DFT results

* RbAlTe$_{2}$ (I4/mcm, No. 140): r²SCAN+rVV10 average volume per atom 34 Å^3/atom
* Sr$_{6}$GeN$_{2}$Se (Pmn2$_{1}$, No. 31), temperature: 300: Boltzmann equation in PET-MAD, on a structure that the potential relaxed and DFT didn't wave-like tunneling fraction of κ$_{L}$ at 300 K from the Boltzmann transport equation with a machine learning potential 27.13 %, 4-phonon scattering normalised by total scattering for heat-transporting modes at 300 K (phonon Boltzmann equation, MLFF) 10.5 %, phonon mean free path at 50% cumulative lattice thermal conductivity at 300 K (BTE, machine-learning potential) 2.7 nm, lattice thermal conductivity along the a axis at 300 K from the Boltzmann transport equation with a machine learning interatomic potential 1.37 W m-1 K-1, b-axis lattice thermal conductivity at 300 K (machine-learned interatomic potential, phonon BTE) 1.07 W m-1 K-1, c-axis phonon thermal conductivity κ$_{ph}$ at T = 300 K (Boltzmann transport equation, MLFF) 1.16 W m-1 K-1
* (001) Nb$_{6}$PbTe surface (P4/nmm, No. 129): r²SCAN+rVV10 work function Φ 4.0 eV
* AgTe$_{4}$ (R-3m, No. 166), start: PBEsol: G0W0@PBEsol PBEsol+G0W0 quasiparticle lifetime of electrons 2 eV above the Fermi level 4.9 fs, PBEsol+G₀W₀ inelastic mean free path (IMFP) of 2 eV electrons 2.9 nm, quasihole lifetime at 2 eV from one-shot GW on top of PBEsol 5.6 fs, PBEsol+G₀W₀ inelastic mean free path (IMFP) of 2 eV holes 4.8 nm, PBEsol+G₀W₀ inelastic mean free path (IMFP) of 5 eV electrons 1.9 nm